formula & space group & system & method & remark & result \\
\hline
gaseous Rh(NH2)3 & - & name: triamidorhodium & binary-encounter-Bethe (BEB) theory on Hartree-Fock orbitals with an ωB97M-V threshold & not checked against measurements; Hartree-Fock's electronic state may differ from DFT's & total electron-impact ionization cross section at 8 eV 0.0203 Å²; total electron-impact ionization cross section at 10 eV 0.699 Å²; total electron-impact ionization cross section at 12 eV 1.48 Å²; total electron-impact ionization cross section at 15 eV 3.11 Å²; total electron-impact ionization cross section at 20 eV 5.82 Å²; total electron-impact ionization cross section at 30 eV 9.78 Å² \\
aqueous Si–N hydrolysis of the Si(NH$_{2}$)$_{2}$F-NHSiH$_{3}$ cluster model of SiN_x with water as the attacking species & - & associative mechanism, in pure water, 3 extra water molecules treated explicitly & ωB97M-V/SMD//B3LYP-D4 & this method missed its lab check; the change with temperature is unreliable; ωB97M-V's Si-N barriers are far below those from measured etch rates & activation free energy at 80 °C (largest rise from the reactants or any earlier minimum) 76.0 kJ mol⁻¹; lg(k/s⁻¹) per bond from Eyring theory in pure H2O at 80 °C 1.6; activation free energy at 160 °C (largest rise from the reactants or any earlier minimum) 93.3 kJ mol⁻¹; lg(k/s⁻¹) per bond from Eyring theory in pure H2O at 160 °C 1.7 \\
cubic BAs & F$\bar{4}$3m & Cu at the B position, charge -2, no free-carrier scattering, 1e20 defects/cm³ & r2SCAN + T-matrix and Boltzmann transport & this method missed its lab check on dopants that give free carriers & average phonon-defect scattering rate at 1.5 THz due to the mass difference only 0.12 ns⁻¹; average phonon-defect scattering rate at 2 THz due to the mass difference only 0.45 ns⁻¹; average phonon-defect scattering rate at 3 THz due to the mass difference only 3.7 ns⁻¹; average phonon-defect scattering rate at 4 THz due to the mass difference only 27 ns⁻¹; average phonon-defect scattering rate at 6 THz due to the mass difference only 20 ns⁻¹; average phonon-defect scattering rate at 8 THz due to the mass difference only 11 ns⁻¹ \\
anatase TiO$_{2}$(001) hydroxylated to 4.7 terminal OH groups/nm² & - & N atom (in C4H12N2Ti; bonded to 2 C and Ti, and to Ti of the surface) of the adsorbed product of the step O-H* + O-Ti(NMe2)3* → (O)2Ti(NMe2)2* + HNMe2 (earlier: Ti(NMe2)4 binds at O-H and loses NMe2 as HNMe2), surface coverage 0.78 nm⁻² & HSE06 ΔSCF on r2SCAN+rVV10 geometries & its lab check passed, but had no case like this; the real surface's full reconstruction is left out; the product may have lower forms & N 1s core ionization energy (relative to the vacuum level of the surface with no adsorbate, calibrated using one experimental peak) 403.80 eV \\